DFT results

Formula  Case  Method  Remark  Result
an O vacancy with 2 N in place of 2 O beside it near the interface of amorphous HfO2 on amorphous InGaZn4O7  0.6 Å into the amorphous InGaZn4O7 from interface 1  TASK  one site in one model; one charge is only metastable; includes a wider rearrangement of the stack; the same calculation in HSE06 missed its lab check  0/-1 CTL referenced to the VBM of amorphous InGaZn$_{4}$O$_{7}$ 4.06 eV
an O vacancy with added NH near the interface of amorphous Al2O3 on amorphous InGaZn4O7  0.1 Å into the amorphous Al2O3 from interface 1  DFT-r2SCAN  one site in one model; a metastable level in HSE06; the passivant doesn't stay bonded at the defect; the same calculation in HSE06 missed its lab check  +1/0 CTL referenced to the VBM of amorphous InGaZn$_{4}$O$_{7}$ 0.21 eV